Compound; System; Method; Remark; ΔE_diss(0 K) [eV]
the gas-phase dissociation PH2(iPr) → PH2 + iPr; -; ωB97M-V//ωB97X-D3(BJ); not checked against measurements; 2.84
reaction InI2(g) → InI(g) + I(g); -; CCSD(T)//ωB97X-D3(BJ); not checked against measurements; 0.90
the gas-phase dissociation CH3CF2CH3 → CH3CFCH3 + F; parent molecule: 2,2-difluoropropane; ωB97M-V//ωB97X-D3(BJ); not checked against measurements; 5.24
reaction C2H(g) → C2(g) + H(g); parent molecule: ethynyl radical; r2SCAN-D4//ωB97X-D3(BJ); not checked against measurements; 4.92
gas-phase dissociation ReO(NMe2) → Re(NMe2) + O; -; B2GP-PLYP-D3(BJ)//ωB97X-D3(BJ); not checked against measurements; 7.13
gas-phase dissociation 2-C5F8 → C2F5 + CF3CC; parent molecule: octafluoro-2-pentyne; B2GP-PLYP-D3(BJ)//ωB97X-D3(BJ); not checked against measurements; 5.29
gas-phase dissociation (SiMeCl2)2 → SiMeCl2 + SiMeCl2; parent molecule: 1,1,2,2-tetrachloro-1,2-dimethyldisilane; ωB97M-V//ωB97X-D3(BJ); not checked against measurements; 3.44
reaction SnCl4(NH3)(g) → SnCl3(NH3)(g) + Cl(g); -; ωB97M-V//ωB97X-D3(BJ); not checked against measurements; 3.42
the gas-phase dissociation ZrCpF → ZrF + Cp; -; B2GP-PLYP-D3(BJ)//ωB97X-D3(BJ); "not checked against measurements; a ground state's spin is unsure; spin-contaminated"; 4.83
the gas-phase dissociation AsO2I → AsOI + O; -; ωB97M-V//ωB97X-D3(BJ); not checked against measurements; 2.86
gas-phase dissociation Me2S → SMe + CH3; parent molecule: dimethyl sulfide; CCSD(T)//ωB97X-D3(BJ); not checked against measurements; 3.07
the gas-phase dissociation AcOEt → CH3C(O)OCH2 + CH3; parent molecule: ethyl acetate; r2SCAN-D4//ωB97X-D3(BJ); "not checked against measurements; a structure keeps a stray imaginary mode"; 3.42
the gas-phase dissociation AgCl(CNMe) → Ag(CNMe) + Cl; CNMe: methyl isocyanide; B2GP-PLYP-D3(BJ)//ωB97X-D3(BJ); not checked against measurements; 4.54
gas-phase dissociation AlMe(iPr) → AlMe + iPr; -; CCSD(T)//ωB97X-D3(BJ); not checked against measurements; 1.40
reaction AlOF(g) → AlF(g) + O(g); -; r2SCAN-D4//ωB97X-D3(BJ); not checked against measurements; 4.34
gas-phase dissociation MoCl3(OiPr) → MoCl2(OiPr) + Cl; -; PBE0-D3(BJ)//ωB97X-D3(BJ); not checked against measurements; 3.43
reaction YOF(g) → YO(g) + F(g); -; B2GP-PLYP-D3(BJ)//ωB97X-D3(BJ); not checked against measurements; 5.85
reaction MoO2H2(g) → MoO2H(g) + H(g); -; CCSD(T)//ωB97X-D3(BJ); "not checked against measurements; some of this molecule's thresholds have a large triples correction"; 3.04
the gas-phase dissociation SnMe3(acac) → SnMe2(acac) + CH3; acac: acetylacetonato; B2GP-PLYP-D3(BJ)//ωB97X-D3(BJ); not checked against measurements; 2.77
reaction ZrFCl(g) → ZrF(g) + Cl(g); -; PBE0-D3(BJ)//ωB97X-D3(BJ); "not checked against measurements; a ground state's spin is unsure"; 5.38
gas-phase dissociation NiCl2(NHMe2) → NiCl2 + HNMe2; -; ωB97M-V//ωB97X-D3(BJ); not checked against measurements; 1.42
NbO(OH)3 → NbO(OH)2 + OH (gas phase); -; ωB97M-V//ωB97X-D3(BJ); not checked against measurements; 5.07
the gas-phase dissociation ZnMeEt → ZnMe + C2H5; -; PBE0-D3(BJ)//ωB97X-D3(BJ); not checked against measurements; 2.74
the gas-phase dissociation CHF2CF2CH2F → CHF2CF2CH2 + F; parent molecule: 1,1,2,2,3-pentafluoropropane; PBE0-D3(BJ)//ωB97X-D3(BJ); not checked against measurements; 4.55
reaction SiF3Cl(g) → SiF3(g) + Cl(g); -; B2GP-PLYP-D3(BJ)//ωB97X-D3(BJ); not checked against measurements; 4.94
TiF2(NH2) → TiF2 + NH2 (gas phase); -; B2GP-PLYP-D3(BJ)//ωB97X-D3(BJ); not checked against measurements; 4.08
reaction CH2FCN(g) → CH2FC(g) + N(g); parent molecule: fluoroacetonitrile; B2GP-PLYP-D3(BJ)//ωB97X-D3(BJ); not checked against measurements; 8.96
unimolecular gas-phase decomposition of Rh(OH) to Rh + OH; -; ωB97M-V//ωB97X-D3(BJ); "not checked against measurements; a ground state's spin is unsure; an atom's spin-orbit lowering may be too small"; 3.22
gas-phase dissociation Si(NMe2)(OEt) → Si(OEt) + NMe2; -; PBE0-D3(BJ)//ωB97X-D3(BJ); not checked against measurements; 3.81
unimolecular gas-phase decomposition of Au(CO) to Au + CO; -; ωB97M-V//ωB97X-D3(BJ); not checked against measurements; 0.44
the gas-phase dissociation InCl2(NSi2H6) → InCl2 + NSi2H6; -; r2SCAN-D4//ωB97X-D3(BJ); not checked against measurements; 2.92
gas-phase dissociation Hf(SiMe3)Cl3 → HfCl3 + SiMe3; -; PBE0-D3(BJ)//ωB97X-D3(BJ); not checked against measurements; 2.65